Calculations on Cu2FeSiS4 [Pmn2_1, no. 31] (at T = 600 K) with DFT-r2SCAN yield a heat-carrier mean free path (median) of 67 nm, a median heat-carrier speed of 2.7 km/s and a κ-weighted median phonon relaxation time of 20 ps. With r2SCAN+U, we obtain for LiNbO3-type LiUO3 a Li-projected ⟨ωph⟩ of 347 cm^-1, a U-projected ⟨ωph⟩ of 147 cm^-1 and an O-projected ⟨ωph⟩ of 358 cm^-1.